Within PBE0, Ag16CdBe7Si8Te32 [I-4, tetragonal] is found to have an Eg (PBE0) of 2.31 eV.
YSb3O9 [P21/m] was studied in PBE0, where its Eg (PBE0) equals 4.11 eV.
Rb2Cd2O3 [P2_1/c, monoclinic] was studied in PBE0, where its Eg (PBE0) equals 2.62 eV.
Within PBE0, IrP3O9 [P-1, triclinic] is found to have an Eg (PBE0) of 5.03 eV.
Within PBE0, Ag3ScCl6 [R-3, rhombohedral] is found to have an Eg (PBE0) of 5.04 eV.
Within PBE0, ZnFeTi(PO4)3 [R3c, rhombohedral] is found to have an Eg (PBE0) of 4.94 eV.
orthorhombic Lu2Mo3O12 was studied in PBE0, where its Eg (PBE0) equals 6.26 eV.
FeSi8As7S8 [P1, triclinic] was studied in PBE0, where its Eg (PBE0) equals 1.51 eV.
Li3TlCl6 [R3, rhombohedral] was studied in PBE0, where its Eg (PBE0) equals 4.24 eV.
AgMgF3 [R-3c, rhombohedral] was studied in PBE0, where its Eg (PBE0) equals 5.03 eV.
Within PBE0, Pb24HfTi7O40 [P1] is found to have an Eg (PBE0) of 4.24 eV.
SnV4O12 [C2] was studied in PBE0, where its Eg (PBE0) equals 5.00 eV.
Within PBE0, Sr2La2O5 [Cmce, orthorhombic] is found to have an Eg (PBE0) of 5.69 eV.
Ba4Sb4S11 [Pnnm] was studied in PBE0, where its Eg (PBE0) equals 2.74 eV.